Simulation summary

| Crystal | Theory | Result |
|---|---|---|
| film of Pca2₁ ZrO₂(100) on I4̄3d Sc₄C₃(100) | r2SCAN+rVV10 | shortest nearest-neighbour distance across the interface 2.01 angstrom |
| film of P4₂/mnm TaO₂(100) on Pnma MoO₃(100) | r2SCAN+rVV10 | shortest nearest-neighbour distance across the interface 1.86 angstrom; dipole-induced potential shift at the interface -1.29 eV |
| Cmcm LaRh(010) on R-3m Ba2NF(10-14) | r2SCAN+rVV10 | shortest nearest-neighbour distance across the interface 2.46 angstrom; dipole-induced potential shift at the interface 1.74 eV |
| film of P3̄1m Ta₂N(0001) on P6₃/mmc MgMoN₂(0001) | r2SCAN+rVV10 | shortest nearest-neighbour distance across the interface 2.18 angstrom |
| Pm-3m ErMg(111) on P-3m1 CaMg2N2(0001) | r2SCAN+rVV10 | shortest nearest-neighbour distance across the interface 2.20 angstrom; dipole-induced potential shift at the interface 1.11 eV |
| C2/m TaTe2(20-1) on P-6m2 InSe(0001) | r2SCAN+rVV10 | shortest nearest-neighbour distance across the interface 3.71 angstrom; dipole-induced potential shift at the interface -0.05 eV |
| film of P3̄m1 TiSe₂(0001) on P4mm PbTiO₃(210) | r2SCAN+rVV10 | shortest nearest-neighbour distance across the interface 2.91 angstrom |
| film of Fm3̄m TaN(100) on C2/m Sc₂Si₂O₇(010) | r2SCAN+rVV10 | shortest nearest-neighbour distance across the interface 2.11 angstrom; dipole-induced potential shift at the interface 0.48 eV |
| film of Pnma ZrGe(001) on Pnma YCuS₂(101) | r2SCAN+rVV10 | shortest nearest-neighbour distance across the interface 2.27 angstrom; dipole-induced potential shift at the interface -0.57 eV |
| film of R3̄m Y₂C(0001) on Fd3̄m Si(110) | r2SCAN+rVV10 | shortest nearest-neighbour distance across the interface 2.78 angstrom; dipole-induced potential shift at the interface -1.16 eV |
| film of Pm3̄m ErMg(100) on P6₃mc InN(112̄0) | r2SCAN+rVV10 | shortest nearest-neighbour distance across the interface 2.09 angstrom; dipole-induced potential shift at the interface -1.41 eV |
| film of Pm3̄m ScRh₃(100) on Fd3̄m C(100) | r2SCAN+rVV10 | shortest nearest-neighbour distance across the interface 2.02 angstrom |